Simulation summary

Al4PAs2Sb (Pmm2, #25), ε_[001] = +1%, uniaxial by GFN1-xTB (tight binding) -> E(ε) − E(0) 0.368 meV/atom, applied uniaxial stress (σ > 0 for tension) 0.531 GPa